Simulation summary

MACE-MPA-0 (machine-learned potential) run on trigonal lead hafnium zirconium sulfide Pb3HfZr2S9 [No. 156] finished: formation energy = -1.01 eV per atom
PET-OMat-S (machine-learned potential) run on monoclinic indium aluminum nitride In3AlN4 [No. 8] finished: formation energy = -0.28 eV per atom